Computed values

Task: estimate the HSE06 on r2SCAN geometries result for a Zn atom (bonded to 4 O; 4.00 Å from the defect) at an O vacancy holding one H (charge -1; as H on metal; the missing O was bonded to 2 In and 1 Ga; nearest metals Ga at 1.9 Å, In at 2.0 Å, In at 3.1 Å, Zn at 3.1 Å and In at 3.8 Å) in amorphous InGaZnO4 of low density (4.75 g/cm³) (remark: such values missed their lab check; a learned potential made the glass; it may ionize in a larger cell; metals trap two of the electrons, and in HSE06 such forms are almost never as stable as charge +1).
Answer: quadrupole coupling C_Q of ⁶⁷Zn -15.7 MHz

Task: estimate the r2SCAN meta-GGA result for a Zn atom (bonded to 4 O; 3.58 Å from the defect) at an O vacancy (charge 0; the missing O was bonded to 2 In, 1 Ga and 1 Zn; nearest metals Ga at 1.8 Å, In at 2.1 Å, In at 2.1 Å, Zn at 2.5 Å and Ga at 3.5 Å) in amorphous In-Ga-Zn-O (In:Ga:Zn = 5:1:3) (remark: such values missed their lab check; a learned potential made the glass).
Answer: quadrupole coupling C_Q of ⁶⁷Zn -25.1 MHz and field-gradient asymmetry η 0.67

Task: estimate the r2SCAN meta-GGA result for a Zn atom (neighbours O at 1.94, 1.96 and 2.00 Å; H at 1.68 Å; nearest metal Zn at 3.06 Å; 1.68 Å from the defect) at an O vacancy holding one H (charge +1; as H on metal; the missing O was bonded to 3 In and 1 Zn; nearest metals Zn at 1.7 Å, In at 2.2 Å, In at 2.5 Å, In at 2.6 Å and In at 3.4 Å) in amorphous In-Ga-Zn-O (In:Ga:Zn = 3:1:2) (remark: such values missed their lab check; a learned potential made the glass; includes a lasting rearrangement of the glass).
Answer: quadrupole coupling C_Q of ⁶⁷Zn 15.5 MHz and field-gradient asymmetry η 0.79

Task: estimate the HSE06 on r2SCAN geometries result for a Zn atom (bonded to 4 O; 3.89 Å from the defect) at interstitial H (charge +1; as a hydroxyl; nearest metals Zn at 2.3 Å, Zn at 2.4 Å, Zn at 2.4 Å, In at 2.5 Å and Zn at 2.6 Å) in amorphous In-Ga-Zn-O (In:Ga:Zn = 1:1:4) (remark: such values missed their lab check; a learned potential made the glass; includes a lasting rearrangement of the glass).
Answer: quadrupole coupling C_Q of ⁶⁷Zn -21.9 MHz

Q: What does r2SCAN meta-GGA give for a Zn atom (bonded to 4 O; 3.62 Å from the defect) at interstitial H (charge -1; as a hydroxyl; nearest metals Ga at 2.5 Å, Ga at 2.6 Å, Ga at 2.6 Å, In at 2.7 Å and Ga at 3.4 Å) in amorphous In-Ga-Zn oxide (In:Ga:Zn = 1:2:1) (remark: such values missed their lab check; a learned potential made the glass; metals trap two of the electrons, and in HSE06 such forms are almost never as stable as charge +1; includes a lasting rearrangement of the glass; the sign means little, as η is near 1)?
A: The quadrupole coupling C_Q of ⁶⁷Zn is -19.5 MHz and the field-gradient asymmetry η is 0.97.

Q: What does r2SCAN meta-GGA give for a Zn atom (neighbours O at 1.88, 1.90 and 1.90 Å; nearest metal Zn at 2.83 Å; 2.55 Å from the defect) at an O vacancy (charge +2; the missing O was bonded to 3 In and 1 Zn; nearest metals In at 2.3 Å, Zn at 2.5 Å, In at 2.7 Å, In at 3.2 Å and In at 3.3 Å) in a-InZnO (In:Zn = 1:2) (remark: such values missed their lab check; a learned potential made the glass)?
A: The quadrupole coupling C_Q of ⁶⁷Zn is 55.5 MHz and the field-gradient asymmetry η is 0.17.

Q: What does r2SCAN meta-GGA give for a Zn atom (bonded to 4 O; 3.34 Å from the defect) at an O vacancy holding one H (charge +1; as H on metal; the missing O was bonded to 4 In; nearest metals In at 2.1 Å, In at 2.2 Å, In at 2.2 Å, In at 2.4 Å and Zn at 3.5 Å) in a-InZnO (In:Zn = 1:1) (remark: such values missed their lab check; a learned potential made the glass)?
A: The quadrupole coupling C_Q of ⁶⁷Zn is 24.3 MHz and the field-gradient asymmetry η is 0.24.

Q: What does LAK on r2SCAN geometries give for a Zn atom (bonded to 4 O; 2.62 Å from the defect) at interstitial H (charge -1; as H on metal; nearest metals Ga at 1.8 Å, In at 2.1 Å, Zn at 2.6 Å, Zn at 2.7 Å and In at 3.0 Å) in amorphous In-Ga-Zn oxide (In:Ga:Zn = 2:1:1) (remark: such values missed their lab check; a learned potential made the glass; usually not the lowest form at this charge)?
A: The quadrupole coupling C_Q of ⁶⁷Zn is 10.5 MHz.